First-principles data

With r²SCAN+rVV10, we obtain for the etch step (*N)SiF3 + *Si-F → *N-*Si + SiF4(g), where the two that stay were already bonded before the step (SiF4 leaving, with a neighbour's F; once the site has reacted with 2 HF) on β-Si3N4(0001) surface terminated with 6.0 F and 6.0 NH per nm² (1.50 nm² supercell) (remark: the saddle covers only part of the step) a Si-F separation at the saddle point (bond formed in the reaction) of 1.57 angstrom, an interatomic Si-F distance in the activated complex (bond cleaved by the reaction) of 3.06 angstrom, an interatomic Si-N distance in the activated complex (bond cleaved by the reaction) of 2.53 angstrom and a lower bound on ν‡, the imaginary frequency at the saddle point of 58 cm⁻¹.

With DFT-PBEsol, we obtain for F on N's site in a stack of monoclinic HfO2(010) between TiN(001) electrodes (in the electrode's outer plane at interface 1, at a site bonded to 5 Ti, 9.4×10¹³ per cm²) (remark: one site in one model) a Bader effective charge of the F atom (negative = electrons gained) of -0.85 e.

Calculations on AlH(CH3)2F_ads → Al(CH3)2F_ads + H_ads on aluminum-terminated Al3Ti(110) with harmonic transition-state theory on rev-vdW-DF2 (remark: this method missed its lab check on barriers) yield a base-10 logarithm of the forward reaction rate constant in s⁻¹ at 200 °C of 11.6, a base-10 logarithm of the forward reaction rate constant in s⁻¹ at 300 °C of 11.6, a base-10 logarithm of the forward reaction rate constant in s⁻¹ at 400 °C of 11.6 and a log10 kb (s⁻¹ per site, unit coverages) at 300 °C of 11.6.

With B3LYP-D4/C-PCM, we obtain for the second transition state in the aqueous cleavage of the Si-N bond of Si(NH2)2F-NHSiH3 (a cluster model of silicon nitride) by HF with H3PO4 (3 further explicit waters, etchant at 1 mol/L, its parts already together, associative path; at this point: H transfer) a r(Si–N_leaving) of 1.711 angstrom and a modulus of the imaginary frequency ωi of 282 cm⁻¹.

With DFT (r2SCAN), we obtain for an O atom (bonded to 2 Ga and 1 Zn; 3.47 Å from the defect) at an O vacancy (charge +2; the missing O was bonded to 1 In and 3 Zn; nearest metals Zn at 2.1 Å, In at 2.2 Å, Zn at 2.7 Å, Zn at 2.8 Å and Ga at 3.3 Å) in a-InGaZnO4 at a low density of 5.53 g/cm³ (remark: not checked against measurements; a learned potential made the glass; without the cell's charged background, about 0.2 eV higher per unit of positive charge; with the core hole its sign may differ) an initial-state O 1s binding energy relative to the average for oxygen in the defect-free film of 0.12 eV and an O 1s binding energy shift in the initial-state approximation, relative to the same atom without the defect of -0.25 eV.

With PBE0-D3(BJ), we obtain for the gas-phase reaction GaMe(NH2)2 → Ga(NH2)2 + Me (remark: not checked against measurements; a structure keeps a stray imaginary mode) a BDE at 298 K of 318.5 kJ mol⁻¹ and a ΔS_rxn at 298 K and 1 bar of 133 J/(mol K).

Calculations on the ionizing electron–IrO(OH) collision in the gas phase that yields the IrO cation, a neutral OH fragment and 2 free electrons with ωB97M-V//ωB97X-D3(BJ) (remark: not checked against measurements) yield a 0 K thermochemical threshold energy of 13.74 eV.

With rev-vdW-DF2//r²SCAN+rVV10, we obtain for bis(cyclopentadienyl)dimethylhafnium adsorbed on a-Al2O3 with a surface OH coverage of 7.2 per nm² (surface cell area 1.11 nm²) (remark: not checked against measurements; includes a surface proton's move; one patch of a glass that a learned potential made; the slab has a lower form) a ΔE_ads for the molecularly adsorbed state (negative = stable) of -0.82 eV.